DFT results

Task: estimate the mTASK result for a neutral C vacancy in HgC4N2H4Br2 (space group C2/m) (26-atom cell) (remark: doubtful: the cell's symmetry or starting geometry may have kept it from a lower structure).
Answer: net spin moment of the cell 2.001 μB

Task: estimate the r2SCAN result for Si<sub>Al</sub> (site 1 of 4) in Al8 La3 Sr1 (space group P3m1) (1-in-24 replacement).
Answer: lattice constant a 5.732 Å, lattice constant c 9.523 Å, mean distance from the doped site to its 6 nearest neighbours 2.903 Å and change in volume per atom -0.504 %

Q: What does HSEsol give for Hf<sub>Sc</sub> in La1 Ni4 Sc1 (space group F-43m) (1-in-4 replacement)?
A: The density of states within about 0.4 eV of the Fermi level is 0.402 states/eV per atom.

Q: What does N12 give for Mn4Fe3CoAl4 (space group I4mm)?
A: The formation energy is -0.36 eV/atom.

Q: What does r2SCAN give for iridium trioxide (space group R-3c)?
A: The volume is 10.6 Å³/atom.

Q: What does PBEsol give for neutral He<sub>i</sub> in Cl1 Cu6 In1 O8 (space group Fm-3m) (32 atoms per supercell, pure elements as reference)?
A: The formation energy is 0.90 eV.

Task: estimate the HSE06 result for neutral v<sub>Sc</sub> in O4 Sc1 V1 Zn1 (space group Imma) (28-atom host supercell).
Answer: density of states within about 0.4 eV of the Fermi level 0.106 states/eV per atom, spin polarisation near the Fermi level 100 % and net spin moment of the cell 5 μB

Task: estimate the r2SCAN result for Co5 Ir3 Ti8 (space group I4/mmm).
Answer: volume 14.0 Å³/atom

Q: What does HSEsol give for Si<sub>P</sub> (site 2 of 2) in Cu3 O8 P2 (space group R3) (1-in-4 replacement) (remark: not the ground state; doubtful)?
A: The calculated widest gap near the Fermi level is 2.397 eV.

Task: estimate the PBEsol+U result for the (110) surface plane of Ag2 Cu3 F8 (space group C2/m) (10.2 Å thick).
Answer: net magnetic moment 0.23 μB/atom

Task: estimate the HSE06 result for Br3 Cl1 Cs2 I2 Sn1 (space group Fmm2).
Answer: mean electron effective mass 0.42 m_e

Task: estimate the MACE-MPA-0 (machine-learned potential) result for Hg1 K2 Se1 Te1 (space group P2<sub>1</sub>/m).
Answer: lowest optical phonon at the zone centre (negative if imaginary) 21.82 cm⁻¹

Task: estimate the MS1 result for a neutral Nb-on-Se antisite in Nb4InTe4Se4 (space group F-43m) (52-atom cell) (remark: doubtful: the cells may differ in a second way, such as a distortion that only some of them made, so their differences needn't come from the stated change).
Answer: density of states within about 0.4 eV of the Fermi level 0.433 states/eV per atom

Task: estimate the LDA result for Ti substituting for Co in fluorite-type CoSi2 (space group Fm-3m) (1 in 8).
Answer: density of states within about 0.4 eV of the Fermi level 0.308 states/eV per atom

Task: estimate the r2SCAN result for the (0001) surface of CdPbO3 (space group R-3) (10.0 Å film).
Answer: electron affinity 5.67 eV

Task: estimate the MACE-MPA-0 (machine-learned potential) result for Ba substituting for Ca in Ca2PtNi3 (space group R-3m) (1 in 8).
Answer: substitution energy 1.31 eV